tetragonal AgCuHgGeTe₄ (I-4); r²SCAN; formation energy -0.14 eV per atom
triclinic Mg₈Hg₃ZnS₁₂ (P1); r2SCANh; calculated band gap 2.97 eV
(110) tetragonal Al₂SiTe surface (I-42d); r2SCAN+rVV10; surface energy 0.84 J/m²
(031) orthorhombic Ti₅Si₄ surface (Pnma); PBEsol; surface energy 2.21 J/m²
orthorhombic La₂S₃ (Pnma); r²SCAN; formation energy -2.51 eV per atom; vs measured: formation enthalpy -1287 kJ/mol, or -2.668 eV/atom (orthorhombic)
(-111) triclinic La₈TaV₇O₃₂ surface (P1); r²SCAN; surface energy 0.57 J/m²
orthorhombic MgIn₂GeN₄ (Pmn2₁); optB86b-vdW; magnetic moment 0.00 μB per atom
MgInAlTe4 (I-4); r2SCAN+rVV10; magnetic moment 0.00 μB per atom
(102) tetragonal AgZn₂InS₄ surface (I-42m); r²SCAN; surface energy 0.49 J/m²
(01-12) huntite-type LaFe₃(BO₃)₄ surface; r2SCAN+U; adsorption energy of OH 1.17 eV
AlVO4 (C2/m); r2SCAN+U; magnetic moment 0.00 μB per atom
triclinic Sc₁₇TiIr₆O₃₆ (P1); r²SCAN (remark: the magnetic order is undecided); magnetic moment 0.02 μB per atom
(110) tetragonal Ca₈Y surface (I4/mmm); r²SCAN; work function 2.73 eV
monoclinic Ir₈SiAs₂₃ (Pm); r²SCAN; magnetic moment 0.00 μB per atom
Zn15RhO16 (Cm); r²SCAN; shear modulus 39 GPa; Young's modulus 106 GPa
tetragonal zircon BiVO4 (I41/amd); G₀W₀@r2SCAN; calculated band gap by G0W0 4.08 eV
(01-12) rhombohedral PbZnF₆ surface (R-3); band alignment in G0W0 (on r2SCAN's bands); electron affinity by G0W0 6.83 eV
tetragonal Sr₄Hg₃Sb (I4/mmm); r²SCAN; formation energy -0.76 eV per atom
V2SiO5 (P-1); r²SCAN; shear modulus 86 GPa; Young's modulus 219 GPa
triclinic PbMg₈Zn₃Te₁₂ (P1); r2SCAN+rVV10; formation energy -0.81 eV per atom
monoclinic Sr₆Y₂Al₄O₁₅ (C2); r²SCAN; formation energy -3.35 eV per atom
hexagonal Zr₃O (P6₃22); r²SCAN; elongation of the equilibrium shape 1.06; flatness of the equilibrium shape 1; mean surface energy of the equilibrium shape 1.82 J/m²; formation energy of a 5 nm particle -1.256 eV per atom; sphericity of the equilibrium shape 0.95
tetragonal Ti₂NbPd (P4/mmm); r2SCAN+rVV10; magnetic moment 0.00 μB per atom
hexagonal YAlO₃ (P6₃cm); the study of doping limits (r2SCAN, against HSE06's band edges); p-type doping limit above the valence-band top 1.58 eV; n-type doping limit below the conduction-band bottom 1.09 eV
tetragonal SrCu₂GeS₄ (I-42m); HSE06; calculated band gap 1.84 eV; vs measured: SrCu2GeS4 (trigonal): band gap 2.8 eV
Mg2Ge2AsP3 (C2); the study of doping limits (r2SCAN, against HSE06's band edges); n-type doping limit below the conduction-band bottom 0.25 eV; p-type doping limit above the valence-band top 0.32 eV
(113) tetragonal ScAgAl₅ surface (P4/mmm); r²SCAN; surface energy 1.07 J/m²
Y2Ir5B4 (Fmmm); PBEsol; density 13.18 g/cm³; energy above competing phases -6 meV/atom; states at Fermi level 0.31 per eV per atom
cubic Na₃PSe₄, As_Se defect; r2SCAN+rVV10, against HSE06's band edges; defect's deepest level, from the nearer band edge 0.71 eV; dopant acceptor level above the valence-band top 1.30 eV
(001) monoclinic Ta₂NiAs surface (P2₁/m), spin-restricted; r²SCAN; surface energy 2.16 J/m²
Y7NbV8O32 (I-4); r²SCAN; magnetic moment 0.00 μB per atom
monoclinic Cs₂Ti₄O₉ (C2/m); r²SCAN; density 4.43 g/cm³; energy above competing phases -16 meV/atom; cohesive energy 6.13 eV/atom